First-principles data

Calculations on an H atom (neighbours Ga at 1.62 Å (which has 3 O), Ga at 1.79 Å (4 O); nearest O at 2.49 and 2.69 Å) at an O vacancy holding two H (charge 0; as two H on metals; the missing O was bonded to 3 Ga and 1 Zn; nearest metals Ga at 1.7 Å, Ga at 2.0 Å, Ga at 2.4 Å, Zn at 2.7 Å and Ga at 3.5 Å) in amorphous In-Ga-Zn-O (In:Ga:Zn = 1:4:1) with LAK on r²SCAN geometries (remark: such values missed their lab check, which had only other elements; a learned potential made the glass) yield a ²H quadrupole coupling constant C_Q of 0.090 MHz and a quadrupolar asymmetry parameter η_Q of 0.21.